Within DD-r2SCAN, a Rh atom occupying an Al lattice site in alpha-aluminum oxide (space group R-3c) (net spin 1 μB at charge +1 and 0 μB at charge 0) (remark: such values missed their lab check) is found to have a photoluminescence linewidth at 0 K for recombination of a conduction-band electron with the defect in charge state +1 of 0.73 eV and a 0 K emission peak width (FWHM) for capture of a VBM hole by the 0 charge state of 0.71 eV.
The reaction MoOCl4 → MoOCl3* + Cl* (dissociative adsorption) on Ru(0001) clean surface (1.01 nm² cell) was studied in r2SCAN+rVV10 (remark: this method missed its lab check on barriers; a lower path may exist; no saddle was found), where its Ea (relative to the path's starting point) equals 0.00 eV.
Within r²SCAN, an added Ir atom in a-Hf41Si11N48 (relaxed from the largest voids, mean over sites) (remark: not checked against measurements; a learned potential made the glass) is found to have a solution energy relative to bulk Ir of -0.76 eV.
An In atom (with a share of the trapped electrons; neighbours O at 2.14, 2.15, 2.31 and 2.33 Å; nearest metal In at 3.04 Å; 2.55 Å from the defect) at interstitial H (charge -1; as a hydroxyl; nearest metals In at 2.5 Å, In at 2.6 Å, In at 2.7 Å, Zn at 2.8 Å and In at 2.8 Å) in non-crystalline In–Ga–Zn oxide with [In]:[Ga]:[Zn] = 3:1:1 was studied in LAK on r2SCAN geometries (remark: such values missed their lab check, which had only other elements; a learned potential made the glass; metals trap two of the electrons, and in HSE06 such forms are almost never as stable as charge +1; includes a lasting rearrangement of the glass), where its ¹¹⁵In quadrupolar coupling constant C_Q equals -421 MHz and its ηQ equals 0.30.
A Ni atom occupying a Ga lattice site in gallium nitride (charge -1, spin 1, about C1 symmetry, nucleus: Ni with 4 N at 2.01 to 2.03 Å, part of the defect and with the most spin) was studied in PBEsol on HSE06 geometries, where its Voronoi spin population of the atom equals 1.461 electrons.
the gas-phase dissociation MoO2(OH) → MoO2 + OH was studied in CCSD(T)//ωB97X-D3(BJ) (remark: not checked against measurements; some of this molecule's thresholds have a large triples correction), where its energy required to break the bond at T = 0 K equals 4.93 eV.
Within ωB97M-V/C-PCM//B3LYP-D4, the aqueous cleavage of the Ge-Ge bond of Ge(GeH3)(SiH3)(OH)-GeH3 (a cluster model of SiGe) by F⁻ (3 further explicit waters, etchant at 1 mol/L, direct path with no adduct) (remark: this method missed its lab check) is found to have a ΔG(separated reactants → reactant complex) at 25 °C of 29.1 kJ/mol, a ΔG(separated reactants → intermediate) at 25 °C, with the bond cleaved and a new substituent on the central atom of 100.3 kJ/mol, a ΔG‡(TS2, H transfer) measured from the separated reactants at 25 °C of 123.5 kJ/mol and a Gibbs free energy of the product complex relative to the separated reactants at 25 °C of 35.3 kJ/mol.
perovskite SrTiO3 ((111) film clamped to the lattice of SrNbO3, space group Cc, pseudocubic axes a ≤ b ≤ c, single domain at 0 K and fixed strain) was studied in GGA-PBEsol (remark: the same calculation in r2SCAN+rVV10 missed its lab check; the cell is polar, so this may be a frozen ferroelectric's response; r2SCAN+rVV10 missed a lab check of how strain shifts anatase's soft mode; omits the quantum motion that keeps real SrTiO3 non-polar), where its polarisation response to a 1 MV/cm field normal to the film, in the more polarisable sense equals 5.62 μC/cm² and its dielectric energy storage density under 1 MV/cm perpendicular to the film for the softer field sign equals 2.89 J/cm³.
Ge on Si's site next to a vacancy of N in beta-Si3N4 (space group P63/m) (charge -2, spin 1/2, on the N site with 3 Si at a mean 1.74 Å, about Cs symmetry, nucleus: Ge with 3 N at 2.01 to 2.15 Å and 2 Si at 2.43 Å, part of the defect and with the most spin) was studied in HSE, where its ⁷³Ge NQCC (eQV_zz/h) equals 44.3 MHz, its quadrupolar asymmetry parameter ηQ equals 0.58, its Voronoi spin population of the atom equals 0.340 electrons, its site-projected net spin of s character (PAW sphere) equals 0.145 electrons, its net p-electron spin within the atom's projector augmented-wave sphere equals 0.079 electrons and its d contribution to the site's PAW-sphere spin magnetisation equals 0.008 electrons.
Within PBEsol on r2SCAN+rVV10 geometries, a free-standing (100) film of 6 cation layers cut from polar orthorhombic (Pca21) HfO2 (polar axis c, 1×2 cell, bare, doped with 2 Al for Hf and 1 O vacancy per 51 Å² cell, dopants in the second cation layer) (remark: the same calculation in r2SCAN+rVV10 missed its lab check; the doped film is only metastable; the doped film is only metastable with the dopants in the middle) is found to have an E(Al in the given layer) − E(Al at the film center) of -0.394 eV per Al.
The In vacancy in bixbyite indium(III) oxide (space group Ia-3) (charge 0, spin 1/2, on the In site with 6 O at a mean 2.19 Å, about C2 symmetry, nucleus: In with 6 O at 2.13 to 2.47 Å, 2.47 Å from the atom with the most spin, mean of 2 alike) was studied in PBEsol on HSE06 geometries, where its e²Qq/h of ¹¹⁵In equals 200 MHz and its Voronoi spin population of the atom equals -0.001 electrons.
Within r²SCAN, the 8 O atoms (those within 4 Å of the defect) at an O vacancy holding one H (charge -1; as H on metal; the missing O was bonded to 2 In and 1 Ga; nearest metals Ga at 1.6 Å, In at 2.3 Å, Ga at 3.3 Å, In at 3.6 Å and In at 3.7 Å) in low-density amorphous InGaZnO4 (4.75 g/cm³) (remark: not checked against measurements; a learned potential made the glass; metals trap two of the electrons, and in HSE06 such forms are almost never as stable as charge +1; without the cell's charged background, about 0.2 eV higher per unit of positive charge) is found to have a mean O 1s binding energy shift in the initial-state approximation, relative to the same atoms without the defect of -0.23 eV.
Within LAK, Mg2Pb (space group Pnma) (r2SCAN structure, axes b < a < c) is found to have a Sharvin conductance per unit area through the (111) plane of 0.316 ×10¹⁵ S/m².
Within r²SCAN, the F-vacancy pair (F_C–V_Si) in 4H-silicon carbide (on the hexagonal site of Si and the quasi-cubic site of C, net spin 1 μB at charge +2 and 2 μB at charge +1) (remark: may be a broken-symmetry spin state; such values missed their lab check) is found to have a relaxation energy in charge state +2, from the equilibrium geometry of charge state +1 of 0.25 eV, a Huang–Rhys factor on the q = +2 potential energy surface, starting from the q = +1 structure of 3.7, a ħΩ (charge +2, +2/+1 configuration coordinate) of 54 meV, a relaxation energy in charge state +1, from the equilibrium geometry of charge state +2 of 0.25 eV, a Huang–Rhys factor on the q = +1 potential energy surface, starting from the q = +2 structure of 3.7 and a ħΩ (charge +1, +2/+1 configuration coordinate) of 55 meV.
Within rev-vdW-DF2, AbA/CaC/AcA/CaC/AbA-stacked 5-layer WS2 (sites lettered from the bottom, anions in capitals) (remark: not checked against measurements) is found to have a lattice constant a (taken from the isolated layer and kept fixed) of 3.170 Å, an interlayer binding energy per interface of 22.70 meV/Å^2, an electrostatic potential jump from the vacuum below to the vacuum above of 0.0 mV and a 2D polarization Pz (+z upward, normal to the layers) of 0.000 pC/m.
Within RPBE//rev-vdW-DF2, CH2CCC* → CH2C* + C2* on Co/Si-terminated CoSi(100) (remark: not checked against measurements) is found to have a reaction energy for separately adsorbed reactants and products of 0.63 eV.
the reaction Ta(CH3)3Cl2* → Ta(CH3)3Cl* + Cl* on Si-terminated TaSi2(10-12) was studied in r2SCAN+rVV10//rev-vdW-DF2 (remark: this method puts whole depositions too far uphill), where its reaction energy for separately adsorbed reactants and products equals -0.23 eV.
the gas-phase ligand-exchange reaction TaF5 + AlI3 → TaF4I + AlFI2 was studied in PBE0-D3(BJ)//ωB97X-D3(BJ) (remark: not checked against measurements), where its molar reaction enthalpy ΔrH at T = 298 K equals 18.6 kJ/mol.
the gas-phase dissociative ionization e⁻ + InF3(py) → InF3 + pyridine⁺ + 2 e⁻ (py: pyridine) was studied in PBE0-D3(BJ)//ωB97X-D3(BJ) (remark: not checked against measurements), where its 0 K thermochemical threshold energy equals 10.52 eV.
Within scalar-relativistic r2SCAN, an isolated pair of neutral N and Ir atoms (lowest electronic state found, positive if the Ir end is positive) is found to have a dipole moment with the atoms 0.2 Å apart of -0.61 D, a dipole moment with the atoms 0.25 Å apart of -1.05 D, a dipole moment with the atoms 0.3 Å apart of -1.34 D, a dipole moment with the atoms 0.35 Å apart of -0.50 D, a dipole moment with the atoms 0.4 Å apart of 0.06 D and a dipole moment with the atoms 0.45 Å apart of 0.28 D.
Within LDA, perovskite-phase SrTiO3 ((111) film at +3% biaxial strain, space group Cc, pseudocubic axes a ≤ b ≤ c) (remark: not checked against measurements; omits the quantum motion that keeps real SrTiO3 non-polar) is found to have a mean polar off-centring of titanium along the a axis of 0.094 Å, an average polar displacement of Ti along b of 0.068 Å and a mean Ti polar displacement along the c axis of 0.073 Å.
The reaction O-H* + HfCl4 → O-HfCl3* + HCl at a full inhibitor layer of acetic acid (bound by AcOH + OH* → C2H3O2* + H2O; 3.4 per nm²), less one molecule per cell, on amorphous SiO2 with 4.1 OH per nm² (1.45 nm² cell, gas at 10 Pa) was studied in transition-state theory on r2SCAN+rVV10 (remark: not checked against measurements; one patch of a glass that a learned potential made; the slab has a lower form; with estimated vibrations), where its common logarithm of the net per-site reaction rate in s⁻¹ at 150 °C, competition from other reactions ignored equals 3.8, its common logarithm of the net per-site reaction rate in s⁻¹ at 250 °C, competition from other reactions ignored equals 3.9 and its common logarithm of the net per-site reaction rate in s⁻¹ at 350 °C, competition from other reactions ignored equals 3.4.
the α-PbO2 form of TiO2 co-doped on the Ti sublattice with 1 La and 1 V per 8 formula units (lowest arrangement found, stress-free) was studied in LDA (remark: the same calculation in r2SCAN+rVV10 missed its lab check; the rutile cell is partly reconstructed; the α-PbO2-type cell is partly reconstructed; these methods wrongly put other TiO2 phases below rutile; the α-PbO2-type cell's phonons weren't tested), where its E − E_rutile equals -79.2 meV per formula unit.
Within r²SCAN, an O atom (bonded to 3 Ga; 3.43 Å from the defect) at an O vacancy holding one H (charge +1; as H on metal; the missing O was bonded to 2 In, 1 Ga and 1 Zn; nearest metals In at 2.1 Å, Zn at 2.2 Å, In at 2.2 Å, Ga at 2.5 Å and Zn at 3.0 Å) in non-crystalline In–Ga–Zn oxide with [In]:[Ga]:[Zn] = 2:1:1 (remark: not checked against measurements; a learned potential made the glass; without the cell's charged background, about 0.2 eV higher per unit of positive charge; with the core hole its sign may differ) is found to have an initial-state contribution to the O 1s binding energy shift from the average over O atoms in the defect-free film of 0.22 eV and an initial-state contribution to the O 1s binding energy shift, referenced to the same atom with no defect present of 0.10 eV.
Within r2SCAN ΔSCF on r2SCAN+rVV10 geometries, a surface Ru atom (bonded to 6 Al and 4 Ru, and to Cl of the adsorbate; 0.1 Å above the adsorbate-free surface's top heavy atom; one of 2 alike) beside intact adsorbed SOCl2 on bare RuAl(110) (coverage 1.00 per nm²) (remark: its lab check passed, but had no case like this; partly dissociated, with a bond stretched by over 18%; its calibration, in a metal, may not carry over; at best metastable, as a reacted form is lower) is found to have a Ru 3d5/2 core-electron binding energy (CEBE) from EF on a scale anchored to one measured line of 278.76 eV.
Within r²SCAN, ordinary Al–O bond in the vicinity of the interface of amorphous Al2O3 on amorphous In3GaZn2O8 (2.8 Å into the amorphous Al2O3 from interface 2, total charge 0, reaction: Al-O + H2O → Al-OH + H-O) (remark: one path at one site in one model; the bonds that change differ from those named; may include a change elsewhere in the stack; not checked against measurements) is found to have an energy of the initial state with respect to the neutral site plus free H2O of -0.12 eV, an ETS − E(site⁰) − E(H2O, gas) of 0.38 eV and a ΔEFS vs. neutral site + H2O(g) of 0.20 eV.
the gas-phase dissociative electron attachment e⁻ + InCp → In⁻ + Cp was studied in ωB97M-V//ωB97X-D3(BJ) (remark: not checked against measurements; an atom's spin-orbit lowering may be too small), where its 0 K thermochemical threshold energy equals 2.92 eV.
a free pair of neutral cobalt and krypton atoms (lowest electronic state found, spin-unrestricted) was studied in scalar-relativistic r2SCAN, where its ⟨S²⟩ value at R = 0.6 Å equals 0.75, its ⟨S²⟩ value at R = 0.7 Å equals 0.76, its ⟨S²⟩ value at R = 0.8 Å equals 0.76, its ⟨S²⟩ value at R = 0.9 Å equals 0.75, its ⟨S²⟩ value at R = 1 Å equals 0.75 and its ⟨S²⟩ value at R = 1.1 Å equals 0.75.
Within harmonic transition-state theory on r2SCAN+rVV10//rev-vdW-DF2, the conversion of cyclo[CH2CH2CH2CHCH]* to cyclo[CH2CH2CHCHCH]* + H* over Si-terminated t-MoSi2(112) (t = tetragonal) (remark: the same calculation in rev-vdW-DF2 missed its lab check on barriers) is found to have a log10(k1/s⁻¹), forward step, T = 200 °C of 4.8, a log10(k1/s⁻¹), forward step, T = 300 °C of 6.3, a log10(k1/s⁻¹), forward step, T = 400 °C of 7.5 and a log10 of the reaction probability per gas-surface collision at 300 °C of 0.0.
Within ωB97M-V/SMD//B3LYP-D4 with no outer waters, the [Y(NH3)(OH)(H2O)6]²⁺ complex in water (dodecahedral, singlet) is found to have a Wiberg bond order of the Y–NH3 bond of 0.32, a Wiberg bond order of the Y–hydroxide bond of 0.69, a smallest Wiberg bond order among the Y–OH2 bonds of 0.26 and a largest Y–water Wiberg bond order of 0.30.
the transition state of the gas-phase reaction Hf(MeCp)2(CH3)2 + SiH3NHSiH3 → Hf(N(SiH3)2)(MeCp)(CH3)2 + MeCpH (singlet path; second reactant: a molecular model of an imide bridge; surface modeled: silicon nitride; MeCpH: 1-methylcyclopentadiene) was studied in ωB97X-D3(BJ), where its modulus of the imaginary frequency ω‡ equals 1311 cm-1 and its Σq_Hirshfeld (atoms of reactant 1) equals 0.10 e.
The reaction [C2H2O2]H* + RuO4 → [C2H2O2]ORuO2(OH)* at a full inhibitor layer of acetic acid (bound by AcOH → C2H3O2* + ½ H2; 6.7 per nm²) on bare Cu(111) (1.48 nm² cell) was studied in rev-vdW-DF2//r2SCAN+rVV10 (remark: not checked against measurements; from a constrained structure, not a true saddle; the adsorbed precursor is ionized, so this holds only at about one per cell), where its energy barrier with respect to the adsorbed state equals 0.37 eV.